Simulation summary

reaction RuO(cymene)* → Ru(cymene)* + O* on Ru(0001), cymene: p-cymene
functional: harmonic transition-state theory on RPBE//rev-vdW-DF2
log10(k_1/s⁻¹), forward step, T = 200 °C: 11.6
log10(k_1/s⁻¹), forward step, T = 300 °C: 11.8
log10(k_1/s⁻¹), forward step, T = 400 °C: 12.0
log₁₀(k_−1/s⁻¹), reverse step, per site with θ = 1 for each reacting adsorbate, T = 300 °C: 6.9

Al(C2H5)F(a) → Al(C2H5)(a) + F(a) on the Al-terminated (100) face of RuAl
functional: harmonic transition-state theory on optB88-vdW//rev-vdW-DF2
remark: the same calculation in rev-vdW-DF2 missed its lab check on barriers
log10(k_1/s⁻¹), forward step, T = 200 °C: 4.5
log10(k_1/s⁻¹), forward step, T = 300 °C: 6.0
log10(k_1/s⁻¹), forward step, T = 400 °C: 7.0
log₁₀(k_−1/s⁻¹), reverse step, per site with θ = 1 for each reacting adsorbate, T = 300 °C: 10.8

loss of one I atom from adsorbed SiH2I to the Mo(110) surface, leaving SiH2* and I*
functional: harmonic transition-state theory on r2SCAN+rVV10//rev-vdW-DF2
remark: the same calculation in rev-vdW-DF2 missed its lab check on barriers; the saddle is mainly another motion than the bond's breaking
log10(k_1/s⁻¹), forward step, T = 200 °C: 8.8
log10(k_1/s⁻¹), forward step, T = 300 °C: 9.4
log10(k_1/s⁻¹), forward step, T = 400 °C: 9.8
log₁₀(k_−1/s⁻¹), reverse step, per site with θ = 1 for each reacting adsorbate, T = 300 °C: -5.1

the reaction O3* → O2* + O* on Rh(111) precovered with 6.0 O per nm², 1.01 nm² cell
functional: harmonic transition-state theory on RPBE//rev-vdW-DF2
remark: an adsorbed state may be short-lived; it may split as it lands
log10(k_1/s⁻¹), forward step, T = 200 °C: 12.6
log10(k_1/s⁻¹), forward step, T = 300 °C: 12.7
log10(k_1/s⁻¹), forward step, T = 400 °C: 12.7

the reaction CH3N* → CH2N* + H* on Si-terminated TaSi2(10-12)
functional: harmonic transition-state theory on rev-vdW-DF2
remark: this method missed its lab check on barriers; the surface itself rearranges
log10(k_1/s⁻¹), forward step, T = 200 °C: 3.3
log10(k_1/s⁻¹), forward step, T = 300 °C: 5.0
log10(k_1/s⁻¹), forward step, T = 400 °C: 6.2
log₁₀(k_−1/s⁻¹), reverse step, per site with θ = 1 for each reacting adsorbate, T = 300 °C: 7.5

surface reaction SiH3N(C(CH3)(NCH3))(CH3)(ads) → Me-amd(ads) + SiH3(ads) on CoSi2(111) (Si termination), Me-amd: N,N'-dimethylacetamidinate
functional: harmonic transition-state theory on RPBE//rev-vdW-DF2
remark: the reactant is unbound in this method, so this means little
log10(k_1/s⁻¹), forward step, T = 200 °C: 1.7
log10(k_1/s⁻¹), forward step, T = 300 °C: 3.4
log10(k_1/s⁻¹), forward step, T = 400 °C: 4.7

the reaction CH3CH* + O* → CH3C* + OH* on Ni(111)
functional: harmonic transition-state theory on RPBE//rev-vdW-DF2
log10 of the forward rate constant in s⁻¹ at 200 °C, per site at unit coverages: 2.5
log10 of the forward rate constant in s⁻¹ at 300 °C, per site at unit coverages: 4.5
log10 of the forward rate constant in s⁻¹ at 400 °C, per site at unit coverages: 5.8
log₁₀(k_−1/s⁻¹), reverse step, per site with θ = 1 for each reacting adsorbate, T = 300 °C: 0.6

the reaction H2* → 2 H* on Al/Ni-terminated NiAl(110) precovered with 8.5 Cl per nm², 0.94 nm² cell
functional: harmonic transition-state theory on optB88-vdW//rev-vdW-DF2
remark: the same calculation in rev-vdW-DF2 missed its lab check on clean surfaces' barriers
log10(k_1/s⁻¹), forward step, T = 200 °C: 1.4
log10(k_1/s⁻¹), forward step, T = 300 °C: 2.8
log10(k_1/s⁻¹), forward step, T = 400 °C: 3.8
log₁₀(k_−1/s⁻¹), reverse step, per site with θ = 1 for each reacting adsorbate, T = 300 °C: 12.0
log10 of the reactive sticking coefficient at 300 °C, neglecting site blocking by the layer: -8.6

surface reaction SiCl3CH3* → SiCl2CH3* + Cl* on the Ni-terminated δ-Ni2Si(100) surface (axes b < a < c)
functional: harmonic transition-state theory on r2SCAN+rVV10//rev-vdW-DF2
remark: the same calculation in rev-vdW-DF2 missed its lab check on barriers
log10(k_1/s⁻¹), forward step, T = 200 °C: 6.1
log10(k_1/s⁻¹), forward step, T = 300 °C: 7.1
log10(k_1/s⁻¹), forward step, T = 400 °C: 7.9
log₁₀(k_−1/s⁻¹), reverse step, per site with θ = 1 for each reacting adsorbate, T = 300 °C: -2.8
log10 of the reaction probability per gas-surface collision at 300 °C: 0.0

surface reaction SiH3OC(CH3)(CHC(CH3)(O))_ads → acac_ads + SiH3_ads on Ir(111), acac: acetylacetonate
functional: harmonic transition-state theory on rev-vdW-DF2
remark: this method missed its lab check on barriers; a lower, chelated state may have been missed; the path may rise further; the barrier may be far too high, as the path may not begin at the reactant's lowest pose; it probably has a faster way to split; only an estimate, as no saddle converged; further bonds break past the saddle
log10(k_1/s⁻¹), forward step, T = 200 °C: 6.5
log10(k_1/s⁻¹), forward step, T = 300 °C: 7.7
log10(k_1/s⁻¹), forward step, T = 400 °C: 8.6

reaction N2* → 2 N* on N-terminated ε-TaN(10-11)
functional: harmonic transition-state theory on r2SCAN+rVV10//rev-vdW-DF2
remark: the same calculation in rev-vdW-DF2 missed its lab check on barriers
log10(k_1/s⁻¹), forward step, T = 200 °C: 1.7
log10(k_1/s⁻¹), forward step, T = 300 °C: 3.7
log10(k_1/s⁻¹), forward step, T = 400 °C: 5.1
log₁₀(k_−1/s⁻¹), reverse step, per site with θ = 1 for each reacting adsorbate, T = 300 °C: -8.8
log10 of the reaction probability per gas-surface collision at 300 °C: 0.0

elementary step Ti(N(CH3)2)2Cl2* + AlH3* → Ti(N(CH3)2)2Cl* + AlH3Cl* over the Al-terminated (110) surface of γ-TiAl
functional: harmonic transition-state theory on r2SCAN+rVV10//rev-vdW-DF2
remark: the same calculation in rev-vdW-DF2 missed its lab check on barriers; the slab's lower magnetic state isn't used; further bonds break past the saddle
log10 of the forward rate constant in s⁻¹ at 200 °C, per site at unit coverages: 2.5
log10 of the forward rate constant in s⁻¹ at 300 °C, per site at unit coverages: 4.3
log10 of the forward rate constant in s⁻¹ at 400 °C, per site at unit coverages: 5.6

the reaction NH3* + F* → NH2* + HF* on Al/Co-terminated CoAl(110)
functional: harmonic transition-state theory on RPBE//rev-vdW-DF2
remark: a lower minimum lies just before the saddle
log10 of the forward rate constant in s⁻¹ at 200 °C, per site at unit coverages: 1.6
log10 of the forward rate constant in s⁻¹ at 300 °C, per site at unit coverages: 3.4
log10 of the forward rate constant in s⁻¹ at 400 °C, per site at unit coverages: 4.6

elementary step cyclo[CH(SiH2)CHCHCHCH]* → cyclo[CH(SiH)CHCHCHCH]* + H* over Si-terminated IrSi(011) (lattice parameters b < a < c)
functional: harmonic transition-state theory on r2SCAN+rVV10//rev-vdW-DF2
remark: the same calculation in rev-vdW-DF2 missed its lab check on barriers
log10(k_1/s⁻¹), forward step, T = 200 °C: 11.3
log10(k_1/s⁻¹), forward step, T = 300 °C: 11.7
log10(k_1/s⁻¹), forward step, T = 400 °C: 12.0
log₁₀(k_−1/s⁻¹), reverse step, per site with θ = 1 for each reacting adsorbate, T = 300 °C: 10.4

the reaction CH3CHCH2* → CH3CHCH* + H* on Mo/N-terminated β-Mo2N(001)
functional: harmonic transition-state theory on rev-vdW-DF2
remark: this method missed its lab check on barriers
log10(k_1/s⁻¹), forward step, T = 200 °C: 8.7
log10(k_1/s⁻¹), forward step, T = 300 °C: 9.5
log10(k_1/s⁻¹), forward step, T = 400 °C: 10.0
log₁₀(k_−1/s⁻¹), reverse step, per site with θ = 1 for each reacting adsorbate, T = 300 °C: 7.0
log10 of the reaction probability per gas-surface collision at 300 °C: 0.0

reaction MoCl* → Mo* + Cl* on Mo/Si-terminated tetragonal MoSi2(110)
functional: harmonic transition-state theory on rev-vdW-DF2
remark: this method missed its lab check on barriers
log10(k_1/s⁻¹), forward step, T = 200 °C: 3.5
log10(k_1/s⁻¹), forward step, T = 300 °C: 5.0
log10(k_1/s⁻¹), forward step, T = 400 °C: 6.1
log₁₀(k_−1/s⁻¹), reverse step, per site with θ = 1 for each reacting adsorbate, T = 300 °C: 11.1

surface reaction acac(ads) + O(ads) → CH3C(O)CHC(CH2)O(ads) + OH(ads) on Cu(111), acac: acetylacetonate
functional: harmonic transition-state theory on optB88-vdW//rev-vdW-DF2
remark: the same calculation in rev-vdW-DF2 missed its lab check on barriers; a lower minimum lies just before the saddle
log10 of the forward rate constant in s⁻¹ at 200 °C, per site at unit coverages: 7.4
log10 of the forward rate constant in s⁻¹ at 300 °C, per site at unit coverages: 8.1
log10 of the forward rate constant in s⁻¹ at 400 °C, per site at unit coverages: 8.6

surface dissociation step Ti(NH2)F2* + * → Ti(NH2)F* + F* on N/Ti-terminated TiN(100)
functional: harmonic transition-state theory on r2SCAN+rVV10//rev-vdW-DF2
remark: the same calculation in rev-vdW-DF2 missed its lab check on barriers
log10(k_1/s⁻¹), forward step, T = 200 °C: -2.6
log10(k_1/s⁻¹), forward step, T = 300 °C: 0.1
log10(k_1/s⁻¹), forward step, T = 400 °C: 1.9
log₁₀(k_−1/s⁻¹), reverse step, per site with θ = 1 for each reacting adsorbate, T = 300 °C: 5.5

SiCl3CH2CHCH2* → CH2CHCH2* + SiCl3* on Ni/Si-terminated NiSi(111)
functional: harmonic transition-state theory on rev-vdW-DF2
remark: this method missed its lab check on barriers; only an estimate, as no saddle converged
log10(k_1/s⁻¹), forward step, T = 200 °C: -7.8
log10(k_1/s⁻¹), forward step, T = 300 °C: -4.0
log10(k_1/s⁻¹), forward step, T = 400 °C: -1.3
log₁₀(k_−1/s⁻¹), reverse step, per site with θ = 1 for each reacting adsorbate, T = 300 °C: -12.7
log10 of the reaction probability per gas-surface collision at 300 °C: -8.0

AlBr2(a) → AlBr(a) + Br(a) on the Al-terminated (110) face of Al3Ta
functional: harmonic transition-state theory on r2SCAN+rVV10//rev-vdW-DF2
remark: the same calculation in rev-vdW-DF2 missed its lab check on barriers
log10(k_1/s⁻¹), forward step, T = 200 °C: 5.0
log10(k_1/s⁻¹), forward step, T = 300 °C: 6.3
log10(k_1/s⁻¹), forward step, T = 400 °C: 7.2

elementary step SiCl2I* → SiClI* + Cl* on the Si-terminated (011) surface of PtSi (axes b < a < c)
functional: harmonic transition-state theory on optB88-vdW//rev-vdW-DF2
remark: the same calculation in rev-vdW-DF2 missed its lab check on barriers
log10(k_1/s⁻¹), forward step, T = 200 °C: 8.8
log10(k_1/s⁻¹), forward step, T = 300 °C: 9.5
log10(k_1/s⁻¹), forward step, T = 400 °C: 9.9
log₁₀(k_−1/s⁻¹), reverse step, per site with θ = 1 for each reacting adsorbate, T = 300 °C: 6.0

reaction Si2Cl6* → 2 SiCl3* on Si-terminated C54-TiSi2(111)
functional: harmonic transition-state theory on r2SCAN+rVV10//rev-vdW-DF2
remark: the same calculation in rev-vdW-DF2 missed its lab check on barriers; only an estimate, as no saddle converged
log10(k_1/s⁻¹), forward step, T = 200 °C: 0.9
log10(k_1/s⁻¹), forward step, T = 300 °C: 3.1
log10(k_1/s⁻¹), forward step, T = 400 °C: 4.6
log₁₀(k_−1/s⁻¹), reverse step, per site with θ = 1 for each reacting adsorbate, T = 300 °C: -6.9
log10 of the reaction probability per gas-surface collision at 300 °C: -10.0

WO(C2H4)F3* fragmentation step giving WOF3* + C2H4* on an W(110) slab
functional: harmonic transition-state theory on rev-vdW-DF2
remark: this method missed its lab check on barriers
log10(k_1/s⁻¹), forward step, T = 200 °C: 9.7
log10(k_1/s⁻¹), forward step, T = 300 °C: 10.3
log10(k_1/s⁻¹), forward step, T = 400 °C: 10.8
log₁₀(k_−1/s⁻¹), reverse step, per site with θ = 1 for each reacting adsorbate, T = 300 °C: 2.9

reaction cyclo[CH2CH2CH2CH2CH2CH2]* → cyclo[CH2CH2CH2CH2CH2CH]* + H* on Si-terminated TiSi(210) (axes b < c < a)
functional: harmonic transition-state theory on rev-vdW-DF2
remark: this method missed its lab check on barriers
log10(k_1/s⁻¹), forward step, T = 200 °C: 2.3
log10(k_1/s⁻¹), forward step, T = 300 °C: 4.1
log10(k_1/s⁻¹), forward step, T = 400 °C: 5.4
log₁₀(k_−1/s⁻¹), reverse step, per site with θ = 1 for each reacting adsorbate, T = 300 °C: 7.5
log10 of the reaction probability per gas-surface collision at 300 °C: -6.6

Al(CH3CH(CH2)CH3)Br* decomposition to Al(CH3CH(CH2)CH3)* + Br* on the aluminum-terminated (110) surface of Al3Ti
functional: harmonic transition-state theory on optB88-vdW//rev-vdW-DF2
remark: the same calculation in rev-vdW-DF2 missed its lab check on barriers
log10(k_1/s⁻¹), forward step, T = 200 °C: 10.7
log10(k_1/s⁻¹), forward step, T = 300 °C: 11.0
log10(k_1/s⁻¹), forward step, T = 400 °C: 11.2
log₁₀(k_−1/s⁻¹), reverse step, per site with θ = 1 for each reacting adsorbate, T = 300 °C: 12.8

surface reaction CoH(ads) + H(ads) → Co(ads) + H2(ads) on Co/Si-terminated CoSi(100)
functional: harmonic transition-state theory on rev-vdW-DF2
remark: this method missed its lab check on barriers; no saddle was found on the path
log10 of the forward rate constant in s⁻¹ at 200 °C, per site at unit coverages: 9.4
log10 of the forward rate constant in s⁻¹ at 300 °C, per site at unit coverages: 10.2
log10 of the forward rate constant in s⁻¹ at 400 °C, per site at unit coverages: 10.9
log₁₀(k_−1/s⁻¹), reverse step, per site with θ = 1 for each reacting adsorbate, T = 300 °C: 12.0